First-principles data

HISS gives a substitutional chlorine impurity (Cl_O) in an amorphous oxide of In and Zn in the atomic ratio 2:1 (at an O position whose bonds measured 1.96 and 2.04 Å to Zn and 2.13 and 2.20 Å to In before the defect was created) (remark: a learned potential made the glass; not checked against measurements; one site in one model) a Fermi level, counted upwards from the conduction band minimum, at which the ion takes two electrons and parts into a neutral O vacancy and a distant ion (charge +1) of 0.65 eV. DD-PBE0 predicts that fluorine substituting for oxygen in amorphous indium gallium zinc oxide (In:Ga:Zn = 1:1:4) (oxygen site, original nearest neighbors: Ga 1.82 Å, Zn 1.89 Å, Zn 1.92 Å) (remark: a learned potential made the glass; not checked against measurements; one site in one model) has a Fermi level, counted upwards from the conduction band minimum, at which the ion takes two electrons and parts into a neutral O vacancy and a distant ion (charge +1) of 0.07 eV. HSE06 (relaxed in HSE06) predicts that fluorine substituting for oxygen in amorphous indium gallium zinc oxide (In:Ga:Zn = 5:1:3) (fourfold-coordinated O site, originally 1.92 Å from Ga, 2.14 Å from Zn, 2.26 and 2.28 Å from two In) (remark: a learned potential made the glass; not checked against measurements; one site in one model) has a Fermi level, counted upwards from the conduction band minimum, at which the ion takes two electrons and parts into a neutral O vacancy and a distant ion (charge +1) of 0.90 eV. r2SCAN gives F on O's site in amorphous InGaZnO4 (at an O site originally bonded to Ga at 1.85 Å, Ga at 1.86 Å, Zn at 2.11 Å) (remark: a learned potential made the glass; not checked against measurements; one site in one model) a Fermi level, counted upwards from the conduction band minimum, at which the ion takes two electrons and parts into a neutral O vacancy and a distant ion (charge +1) of 0.61 eV. HSE06 predicts that a substitutional fluorine impurity (F_O) in an amorphous oxide of In and Ga in the atomic ratio 1:2 (oxygen site, original nearest neighbors: Ga 1.78 Å, In 2.05 Å, In 2.12 Å) (remark: a learned potential made the glass; not checked against measurements; one site in one model) has a Fermi level, counted upwards from the conduction band minimum, at which the ion takes two electrons and parts into a neutral O vacancy and a distant ion (charge +1) of 0.23 eV. HISS predicts that a substitutional fluorine impurity (F_O) in an amorphous oxide of In and Ga in the atomic ratio 1:5 (site: O, original first shell: 3 Ga at 1.91/2.06/2.07 Å + 1 In at 2.33 Å) (remark: a learned potential made the glass; not checked against measurements; one site in one model) has a Fermi level, counted upwards from the conduction band minimum, at which the ion takes two electrons and parts into a neutral O vacancy and a distant ion (charge +1) of 0.25 eV. HSE06 gives F on O's site in amorphous In-Ga-Zn oxide (In:Ga:Zn = 3:1:1) (at an O site originally bonded to Ga at 1.87 Å, In at 2.18 Å, In at 2.25 Å, In at 2.30 Å) (remark: a learned potential made the glass; not checked against measurements; one site in one model) a Fermi level, counted upwards from the conduction band minimum, at which the ion takes two electrons and parts into a neutral O vacancy and a distant ion (charge +1) of 0.80 eV. r2SCAN gives fluorine substituting for oxygen in amorphous indium gallium zinc oxide (In:Ga:Zn = 3:2:1) (at an O position whose bonds measured 1.88 and 1.89 Å to Ga and 2.25 and 2.29 Å to In before the defect was created) (remark: a learned potential made the glass; not checked against measurements; one site in one model) a Fermi level, counted upwards from the conduction band minimum, at which the ion takes two electrons and parts into a neutral O vacancy and a distant ion (charge +1) of 0.81 eV.